Calculated properties

amorphous SiO2 with 4.1 × 10¹⁴ OH groups/cm², reaction O-H* + SiH2I2 → O-SiHI2* + H2 (first ligand exchange), 1.45 nm² cell
functional: r²SCAN+rVV10
remark: one patch of a glass that a learned potential made
lower bound on the transition state's imaginary frequency: 747 cm-1